At the ωB97M-V//ωB97X-D3(BJ) level, the gas-phase reaction H2O + Si(OCH3)(OSiH3)3 → CH3OH + Si(OH)(OSiH3)3 (second reactant: a molecular model of a methoxy group; surface modeled: silica) shows a Eckart tunneling factor at the highest transition state (100 °C) of 1.8, a Eckart tunneling factor at the highest transition state (200 °C) of 1.4, a Eckart tunneling factor at the highest transition state (300 °C) of 1.3 and a Eckart tunneling factor at the highest transition state (400 °C) of 1.2.
According to ωB97M-V//ωB97X-D3(BJ), the gas-phase oxidative addition RhCp + CH4 → RhH(CH3)Cp has a Eckart tunneling factor at the highest transition state (100 °C, singlet path) of 1.4, a Eckart tunneling factor at the highest transition state (200 °C, singlet path) of 1.2, a Eckart tunneling factor at the highest transition state (300 °C, singlet path) of 1.1 and a Eckart tunneling factor at the highest transition state (400 °C, singlet path) of 1.1.